Calculated properties

According to PBEsol, BiRuPb2O6 [P2_1/c] (remark: not the ground state) has a K0 of 115 GPa.